Calculated properties

When In₇Ag (P-6m2, No. 187) is calculated with HSE06 (remark: doubtful: the cell and its end members may not have kept one structure), the mixing enthalpy (reference states: Ag and In, both in space group P63/mmc) is 26.81 meV per atom.